formula & space group & case & theory & remark & result \\
\hline
α-cristobalite SiO2(101) with 4.9 single silanols per nm² & - & reaction O-SiMe3* + H2O → O-H* + SiMe3(OH) (inhibitor's displacement; following O-H* + SiMe3(NMe2) → O-SiMe3* + HNMe2; the grafted Si is bonded to one O of the surface), 1.63 nm² cell & transition-state theory on ωB97M-V//r²SCAN+rVV10 with a CCSD(T) cluster correction & not checked against measurements & log10[k(300 °C)/s⁻¹], starting from the adsorbed state -3.6; log10[k(400 °C)/s⁻¹], starting from the adsorbed state -1.3 \\
clean Si(100)-p(2×2) surface with asymmetric dimers & - & C atom (bonded to 3 H and C; one of 4 alike) of intact adsorbed Si(OEt)4, coverage 0.85 per nm² & r²SCAN on r²SCAN+rVV10 geometries & at best metastable, as a reacted form is lower & Bader charge on C in the ground state 0.01 e; atoms-in-molecules (AIM) charge on C with the core vacancy present and its charge counted -1.17 e; gain in QTAIM electron population of the adsorbate due to the core hole (exaggerates the charge transfer) 0.10; difference between the highest and lowest initial-state C 1s shifts of like atoms 0.29 eV \\
SiMe3(OMe) adsorbed on bare RuO2(110) & - & coverage 0.85 per nm², intact & rev-vdW-DF2 & at best metastable, as a reacted form is lower in r2SCAN+rVV10 & minimum O-Ru distance between adsorbate O and surface Ru 2.19 Å \\
hydroxylated (001)-oriented monoclinic HfO$_{2}$ surface with 7.6 × 10¹⁴ bridging OH/cm² & - & band of the O-H stretch of hydrogen-bonded OH bonded to two Hf (the lower in wavenumber of 2 such; one mode per cell) at the reacting site after the step O-H* + HfCl4 → O-HfCl3* + HCl, 1.1 nm² cell & r²SCAN+rVV10 & such values missed their lab check in r2SCAN+rVV10; the product may have lower forms & harmonic vibrational frequency 3050 cm-1; harmonic wavenumber ν̃ of the deuterated analogue (D instead of H) 2224 cm-1 \\
a stack of amorphous Al2O3 on amorphous InGaZnO4 & - & interface 1 & HISS & one small model of the interface; the same calculation in HSE06 missed its lab check & ΔE$_{V}$, E$_{V}$(a-InGaZnO$_{4}$) − E$_{V}$(a-Al$_{2}$O$_{3}$) -0.32 eV; conduction band offset, E$_{C}$(a-Al$_{2}$O$_{3}$) − E$_{C}$(a-InGaZnO$_{4}$) 3.28 eV \\
SiCl$_{2}$N(CH$_{3}$)$_{2}$(ads) → N(CH$_{3}$)$_{2}$(ads) + SiCl$_{2}$(ads) on Mo$_{3}$Si(110) with Si termination & - & - & r²SCAN+rVV10//rev-vdW-DF2 & not checked against measurements & reaction energy at infinite separation of the adsorbed species 0.43 eV \\
reaction Mo((CH3)3CN)2(N(CH3)2)2* → Mo(CH3C(CH2)(CH3)N)((CH3)3CN)(N(CH3)2)2* + H* on Mo(110) precovered with 3.4 N(CH3)2 per nm² & - & 1.75 nm² cell & r²SCAN+rVV10//rev-vdW-DF2 & the same calculation in rev-vdW-DF2 missed its lab check on clean surfaces' barriers; the layer rearranges into a higher form than its reference, and a lower one may exist & intrinsic activation energy of the surface step, from the adsorbed reactant 0.29 eV; TS energy vs. gas-phase reactant -0.40 eV \\
a-Y$_{2}$Si$_{2}$O$_{7}$ & - & reaction Y-O + HF → Y-F + H-O of one molecule with one Y-O bond, at one 2.44 Å bond picked as typical, with the attacked Y bonded to 7 O, and the leaving O to 1 Si and 2 Y at angles of 102° and 136° to the bond & r²SCAN+rVV10 & a learned potential made the glass; other bonds change too; the molecule falls apart with no barrier & reaction-energy zero-point correction ΔZPE (free gas and pristine glass as reference) 0.11 eV \\
amorphous InGaO_x (In/Ga = 2/1) & - & In atom (with a share of the trapped electrons; neighbours O at 2.08, 2.10 and 2.12 Å; nearest metal In at 2.90 Å; 3.64 Å from the defect) at interstitial H (charge -1; as a hydroxyl; nearest metals Ga at 2.3 Å, In at 2.6 Å, Ga at 2.7 Å, In at 3.0 Å and Ga at 3.5 Å) & r2SCAN & a learned potential made the glass; it may ionize in a larger cell; metals trap two of the electrons, and in HSE06 such forms are almost never as stable as charge +1; includes a lasting rearrangement of the glass & additional s electron count in the atom's sphere compared with its defect-free value 0.18 \\
a free-standing (011) film of 8 cation layers cut from polar orthorhombic (Pca21) ZrO2 & - & polar axis c, with 1 × (O replaced by 2 F) on each face per 38 Å² cell, faces named by its polarization as cut & r²SCAN on r²SCAN+rVV10 geometries & not checked against measurements; the film left that phase as it relaxed, and what it became depends on the search; rough, as the bare film leaves this phase & oxygen-to-fluorine substitution energy of the bare film per O replaced by 2 F (reactant HF, byproduct H$_{2}$O, negative if favorable) -2.164 eV \\
h-BN & - & ruthenium in an interstitial position & r²SCAN+rVV10 with HSE06 band edges & a lower state may be missing; less sure for a partly filled d or f shell; an unsure finite-size correction; the host's gap may be too narrow & (+/2+) double donor level above the valence band 1.60 eV; (+/2+) double donor level below the conduction band 3.92 eV \\
a-Al$_{2}$O$_{3}$ with a surface OH coverage of 7.2 per nm² & - & trimethylgallium adsorbed on a full inhibitor layer of aniline (bound by aniline + OH* → C6H6N* + H2O; 4.5 per nm²), less one molecule per cell,, 1.11 nm² cell & transition-state theory on r²SCAN+rVV10 & not checked against measurements; one patch of a glass that a learned potential made; the slab has a lower form; with estimated vibrations & k$_{B}$ T² d ln k$_{des}$/dT for molecular desorption at 250 °C 0.83 eV; log10(A$_{des}$ / s⁻¹) for molecular desorption at 250 °C 16.1; common logarithm of k$_{des}$ in s⁻¹ for the molecularly adsorbed species leaving intact at 150 °C 6.2; common logarithm of k$_{des}$ in s⁻¹ for the molecularly adsorbed species leaving intact at 250 °C 8.1; common logarithm of k$_{des}$ in s⁻¹ for the molecularly adsorbed species leaving intact at 350 °C 9.4 \\
clean (111) facet of Cu & - & reaction MoO2Cl2 → MoO2Cl* + Cl* at a full inhibitor layer of butylphosphonic acid (bound by BuPO3H2 → PC4H10O3* + ½ H2; 5.4 per nm²), 1.48 nm² cell & rev-vdW-DF2//r²SCAN+rVV10 & not checked against measurements; from a constrained structure, not a true saddle; includes a rearrangement of the surface; the inhibitors move aside, over an unknown barrier; the top may be a constrained point on the way into the layer & ΔE$_{TS}$ (vs. separated reactants) 2.06 eV; ΔE‡ shift of the TS level by the inhibitor (inhibited − uninhibited, best site on each) 2.82 eV \\
gas-phase reaction CH3C(CH2)NH2 → CH3C(CH2)NH + H & - & - & a collision-limit estimate on CCSD(T)//PBE0-D3(BJ) with Lindemann falloff & not checked against measurements & lg(k$_{upper}$ / s⁻¹) at 300 °C, 100 Pa of N$_{2}$ -17.3 \\
a single Ru adatom at a B step (with a triangular microfacet), with Al in every third site of its edge, of Ru(0001) & - & - & RPBE & functionals disagree on its spin; the added element's arrangement is assumed & adsorption energy difference between the foot of the step and the terrace (step minus terrace, negative if the step is favored) -0.355 eV \\
4H-SiC(0001) surface with each topmost Si atom terminated by one H atom & - & etch step (*C)SiH3 + H(g) → *C• + SiH4(g) (H• breaking the last Si-C back bond, from the Si side; once the site has reacted with 2 H2), 0.98 nm² cell & HSE06-D3(BJ)//r²SCAN+rVV10 with a ωB97M-V cluster correction & not checked against measurements; on the hexagonally stacked one of this polytype's two terraces & adsorption energy E$_{ads}$ before reaction (negative = exothermic) 0.05 eV \\
gaseous cyclo[C(CH3)CH2CH2CHCHCH] & - & 10 Pa in 100 Pa of N2 & unimolecular rate theory on ωB97M-V//PBE0-D3(BJ) & this method missed its lab check on main-group rates; faster routes may be missing & log10(k$_{max}$ / s⁻¹) for total one-step unimolecular decomposition at 100 °C, with k$_{max}$ an upper bound -27.0; log10(k$_{max}$ / s⁻¹) for total one-step unimolecular decomposition at 200 °C, with k$_{max}$ an upper bound -17.7; log10(k$_{max}$ / s⁻¹) for total one-step unimolecular decomposition at 300 °C, with k$_{max}$ an upper bound -11.7; log10(k$_{max}$ / s⁻¹) for total one-step unimolecular decomposition at 400 °C, with k$_{max}$ an upper bound -7.4; temperature at which the maximum estimate of the total one-step unimolecular dissociation rate reaches 0.01 s⁻¹ 590 °C \\
fluorinated wurtzite ZnO(0001), with 5.6 bridging F per nm² & - & etch step *ZnF + HF(g) → *ZnF-F + H (on 1 O) (HF splitting its H-F bond), at a site with one O that starts bonded to Zn at 1.93, Zn at 1.93, Zn at 1.93 and Zn at 1.98 Å, 1.08 nm² cell & r²SCAN+rVV10 & the polar slab has an unscreened field & outward supercell dipole with surface-bound products minus that of the starting surface -0.08 e Å \\
amorphous InGaZnO4 of low density (5.24 g/cm³) & - & O atom (bonded to 1 In, 1 Ga and 1 Zn; to 1 In, 1 Ga and 2 Zn without the defect; 3.37 Å from the defect) at an O vacancy holding two H (charge +2; as one H on metal and a hydroxyl; the missing O was bonded to 2 In and 1 Ga; nearest metals Ga at 1.8 Å, In at 2.3 Å, In at 2.4 Å, Ga at 3.2 Å and In at 3.4 Å) & r2SCAN & not checked against measurements; a learned potential made the glass; without the cell's charged background, about 0.2 eV higher per unit of positive charge; with the core hole its sign may differ & initial-state chemical shift of the O 1s binding energy from its mean in the defect-free film -0.22 eV; change in the atom's initial-state O 1s binding energy on introducing the defect -0.07 eV \\
Al$_{2}$Y & Fd$\bar{3}$m & yttrium vacancy & PBEsol + dilute-defect thermodynamics with r²SCAN vibrations & the same calculation in r2SCAN missed its lab check on diffusion in compounds & log10 of the equilibrium defect concentration per lattice site at 400 °C in the stoichiometric crystal -14.3; lg c$_{d}$ at thermal equilibrium, 400 °C, +0.2 at.% Al off stoichiometry, c$_{d}$ per lattice site -8.7; lg c$_{d}$ at thermal equilibrium, 400 °C, +0.2 at.% Y off stoichiometry, c$_{d}$ per lattice site -20.0 \\
gas-phase dissociative ionization e⁻ + SiH2F(NsBu2) → SiHF(NsBu2) + H⁺ + 2 e⁻ & - & - & B2GP-PLYP-D3(BJ)//ωB97X-D3(BJ) & not checked against measurements & minimum energy thermochemically required for the reaction at 0 K 17.53 eV \\
rhodium–tungsten neutral-atom pair in isolation & - & lowest electronic state found & scalar-relativistic r²SCAN & - & ΔE from the lowest to the next-lowest electronic configuration found at R = 1.5 Å 0.84 eV; ΔE from the lowest to the next-lowest electronic configuration found at R = 1.6 Å 0.87 eV; ΔE from the lowest to the next-lowest electronic configuration found at R = 1.8 Å 0.75 eV; ΔE from the lowest to the next-lowest electronic configuration found at R = 2 Å 0.28 eV \\
zinc-blende SiGe & - & iron atom occupying a silicon lattice site, an ordered alloy, net spin 4 μB at charge 0 and 5 μB at charge -1 & DD-r²SCAN & the spin is unsure; from an extrapolated curve; such barriers missed their lab check, and real ones can be far lower & classical electron capture barrier at charge 0 from the configuration coordinate diagram 2.17 eV; height of the crossing point above the initial-state minimum in the configuration coordinate diagram, hole capture at q = -1 0.39 eV \\
bare W(100) & - & one impact of a neutral 15 eV He atom, incident along the normal, on a line that passes 1.08 Å from W at the top and 1.44 Å from W 1.5 Å below the top, slab at 0 K, at the moment of the greatest force on the projectile & r2SCAN & not checked against measurements; one trajectory, not a mean & potential energy relative to the slab at rest and the projectile at infinity 11.77 eV \\
the reaction SiFI* → SiF* + I* on Si-terminated PtSi(011) (axes b < a < c) & - & - & optB88-vdW//rev-vdW-DF2 & the same calculation in rev-vdW-DF2 missed its lab check & intrinsic activation energy of the surface step, from the adsorbed reactant 0.10 eV \\
solid Tm(C2H12B2N)3(thf) (C2H12B2N has SMILES [BH3-][N+]([BH3-])(C)C) & - & molecular crystal, space group P21/c, 4 formula units per primitive cell & rev-vdW-DF2 & this method missed its lab check on differences between like compounds; this functional's sublimation energies depend on the pseudopotentials & ΔE$_{sub}$ (static, no vibrations) 159.0 kJ mol⁻¹; subl. enthalpy (298 K, ΔE$_{static}$ − 2RT approximation) 154.1 kJ mol⁻¹; rigid-molecule static sublimation energy (in-crystal molecular geometry) 165.8 kJ mol⁻¹; energy change upon gas-phase geometry optimization of a molecule extracted from the crystal -6.7 kJ mol⁻¹ \\
rock-salt MgO with 2 Be for Mg in 16 formula units & - & one quasi-random cell, stress-free, space group Cm, pseudocubic axes a ≤ b ≤ c, single domain at 0 K and fixed strain & PBEsol & the same calculation in r2SCAN+rVV10 missed its lab check; r2SCAN+rVV10 misses the rise in permittivity seen in real (Be,Mg)O films & minimum principal static relative permittivity 9.72; median eigenvalue of the static permittivity tensor ε$_{s}$ 10.4; largest principal zero-frequency dielectric constant 10.9 \\
β-Ga$_{2}$O$_{3}$ & - & defect pair of an iron atom occupying a gallium lattice site and hydrogen in an interstitial position, charge +1, spin 5/2, on the Ga site with 6 O at a mean 2.00 Å, about Cs symmetry, nucleus: Ga with 6 O at 1.93 to 2.08 Å, 3.06 Å from the atom with the most spin, mean of 2 alike & DD-PBE0 on HSE06 geometries & - & e²qQ/h for ⁶⁹Ga 9.34 MHz; spin density integrated over the atom's Voronoi cell 0.003 electrons \\
C substituting for Si at the coincidence interface of tetragonal WSi2(110) with Si-terminated 3C-SiC(111) & - & one solute atom per 0.71 nm², matched at 4:9 surface cells, rotated by 0.2°, SiC strained by -1.7% and -2.5% & PBEsol & the same calculation in r2SCAN missed its lab check; an idealized interface, with no sites tried inside the SiC; a lower, rearranged form isn't counted & Rice-Wang change in work of separation per solute atom, solute on the WSi$_{2}$ fracture surface (negative if embrittling) -0.22 eV \\
amorphous InGaZnO_x (In/Ga/Zn molar ratio 1/3/6) & - & O atom (bonded to 4 Zn; 3.66 Å from the defect) at an O vacancy holding one H (charge -1; as H on metal; the missing O was bonded to 2 Ga and 2 Zn; nearest metals Ga at 1.8 Å, Ga at 2.2 Å, Zn at 2.4 Å, Zn at 2.6 Å and Zn at 2.9 Å) & HSE06 on r²SCAN geometries & such values missed their lab check; a learned potential made the glass; metals trap two of the electrons, and in HSE06 such forms are almost never as stable as charge +1 & ¹⁷O quadrupole coupling constant (C_Q) -1.73 MHz \\
gas-phase dissociation SiCpMe3 → SiCpMe2 + CH3 & - & - & r²SCAN-D4//ωB97X-D3(BJ) & not checked against measurements & bond dissociation energy D_0 3.60 eV \\
bixbyite Y$_{2}$O$_{3}$ & - & arsenic in an interstitial position, in the growth that favours it most, with chemical potentials relative to the elements of 0 eV for As & r²SCAN with HSE06 band edges & a lower state may be missing; not checked against measurements & defect formation energy at mid-gap 4.46 eV \\